Task: estimate the AM05 result for Rh4PtSi2 in R-3m.
Answer: D(E) averaged from about 0.2 eV below to about 0.2 eV above E<sub>F</sub> 0.653 states/eV per atom

Task: estimate the vdW-DF3-opt2 result for Al<sub>5</sub>RhZr in P4/mmm, tetragonal.
Answer: D(E) averaged from about 0.2 eV below to about 0.2 eV above E<sub>F</sub> 0.330 states/eV per atom

Q: What does r²SCAN give for Ga<sub>3</sub>Co<sub>4</sub>Mg in P4/mmm, tetragonal?
A: The D(E) averaged from about 0.2 eV below to about 0.2 eV above E<sub>F</sub> is 0.286 states/eV per atom.

Task: estimate the r2SCAN-L result for Hf<sub>6</sub>CN<sub>2</sub> in P-31m, trigonal ((10-10) biaxial strain, ε = -1%).
Answer: D(E) averaged from about 0.2 eV below to about 0.2 eV above E<sub>F</sub> 0.805 states/eV per atom

Task: estimate the HSE12s result for PdFeAs in P4/nmm, tetragonal.
Answer: D(E) averaged from about 0.2 eV below to about 0.2 eV above E<sub>F</sub> 0.321 states/eV per atom, near-E<sub>F</sub> spin polarization 1.05 % and maximum local spin moment 3.423 μB

Task: estimate the WC result for TiHfCl<sub>6</sub> in Fm-3m, cubic.
Answer: D(E) averaged from about 0.2 eV below to about 0.2 eV above E<sub>F</sub> 0.590 states/eV per atom, near-E<sub>F</sub> spin polarization 96.37 % and maximum local spin moment 1.313 μB

Q: What does HSE give for Sn<sub>4</sub>Co<sub>2</sub>Pd in C2/m, monoclinic?
A: The D(E) averaged from about 0.2 eV below to about 0.2 eV above E<sub>F</sub> is 0.371 states/eV per atom.

Task: estimate the LAK result for SnCuNi<sub>2</sub> in Fm-3m, cubic (uniaxial [001] strain of +1.5%).
Answer: D(E) averaged from about 0.2 eV below to about 0.2 eV above E<sub>F</sub> 0.562 states/eV per atom, average band velocity magnitude at E<sub>F</sub> 6.063 10⁵ m/s, elastic strain energy 0.139 meV/atom and axial stress under uniaxial loading (tensile positive) 0.008 GPa

Task: estimate the SCAN result for CaCrF6 in Fm-3m (on the lattice of CaTiF6).
Answer: D(E) averaged from about 0.2 eV below to about 0.2 eV above E<sub>F</sub> 0.941 states/eV per atom, near-E<sub>F</sub> spin polarization 100 % and maximum local spin moment 2.007 μB

Task: estimate the LDA result for RuMn in Pm-3m, cubic (same cell size and shape as MnFe).
Answer: D(E) averaged from about 0.2 eV below to about 0.2 eV above E<sub>F</sub> 1.277 states/eV per atom, average band velocity magnitude at E<sub>F</sub> 3.621 10⁵ m/s, near-E<sub>F</sub> spin polarization 28.06 % and maximum local spin moment 2.149 μB

Task: estimate the LAK result for ScMgSi<sub>6</sub> in P4/mmm, tetragonal.
Answer: D(E) averaged from about 0.2 eV below to about 0.2 eV above E<sub>F</sub> 0.332 states/eV per atom

Task: estimate the vdW-DF-cx result for Co7Ir in P-6m2.
Answer: D(E) averaged from about 0.2 eV below to about 0.2 eV above E<sub>F</sub> 1.194 states/eV per atom, near-E<sub>F</sub> spin polarization -14.26 % and maximum local spin moment 1.720 μB

Q: What does mBEEF give for Co<sub>4</sub>Ir<sub>2</sub>MoTa in Amm2, orthorhombic?
A: The D(E) averaged from about 0.2 eV below to about 0.2 eV above E<sub>F</sub> is 0.413 states/eV per atom, the near-E<sub>F</sub> spin polarization is 2.49 % and the maximum local spin moment is 1.286 μB.

Q: What does LDA give for Cu<sub>4</sub>AuHf in F-43m, cubic?
A: The D(E) averaged from about 0.2 eV below to about 0.2 eV above E<sub>F</sub> is 0.523 states/eV per atom.

Task: estimate the SOGGA result for B11 CuTi.
Answer: D(E) averaged from about 0.2 eV below to about 0.2 eV above E<sub>F</sub> 0.600 states/eV per atom and average band velocity magnitude at E<sub>F</sub> 3.928 10⁵ m/s

Task: estimate the r²SCAN result for Y<sub>5</sub>N in R-3m, rhombohedral (uniaxial [1-100] strain of -0.75%).
Answer: D(E) averaged from about 0.2 eV below to about 0.2 eV above E<sub>F</sub> 1.001 states/eV per atom, elastic strain energy 0.430 meV/atom and axial stress under uniaxial loading (tensile positive) -0.674 GPa

Task: estimate the r²SCAN result for Ni<sub>2</sub>KSb<sub>2</sub>P<sub>2</sub> in Immm, orthorhombic.
Answer: D(E) averaged from about 0.2 eV below to about 0.2 eV above E<sub>F</sub> 0.409 states/eV per atom

Q: What does OFR2 give for NiPt<sub>2</sub>Rh<sub>3</sub> in P3m1, trigonal (remark: not the ground state)?
A: The D(E) averaged from about 0.2 eV below to about 0.2 eV above E<sub>F</sub> is 1.776 states/eV per atom, the near-E<sub>F</sub> spin polarization is -4.09 % and the maximum local spin moment is 0.846 μB.

Q: What does OFR2 give for InPd<sub>2</sub>AgAu in R3m, rhombohedral?
A: The D(E) averaged from about 0.2 eV below to about 0.2 eV above E<sub>F</sub> is 0.420 states/eV per atom.

Task: estimate the SCAN result for MnPtSrGe<sub>2</sub> in I-4m2, tetragonal.
Answer: D(E) averaged from about 0.2 eV below to about 0.2 eV above E<sub>F</sub> 0.387 states/eV per atom, near-E<sub>F</sub> spin polarization 33.03 % and maximum local spin moment 3.606 μB

Q: What does vdW-DF3-opt1 give for perovskite NiLaO<sub>3</sub> in R-3c, rhombohedral ((0001) biaxial strain, ε = +1.5%)?
A: The D(E) averaged from about 0.2 eV below to about 0.2 eV above E<sub>F</sub> is 0.432 states/eV per atom.

Task: estimate the WC result for Cd2Sn2SeS3 in I4/mmm.
Answer: D(E) averaged from about 0.2 eV below to about 0.2 eV above E<sub>F</sub> 0.182 states/eV per atom

Task: estimate the vdW-DF-C09 result for Sc3Pd2GaSn3 in P-6.
Answer: D(E) averaged from about 0.2 eV below to about 0.2 eV above E<sub>F</sub> 0.573 states/eV per atom

Task: estimate the r²SCAN result for Sn6CO2 in P-31m.
Answer: D(E) averaged from about 0.2 eV below to about 0.2 eV above E<sub>F</sub> 0.344 states/eV per atom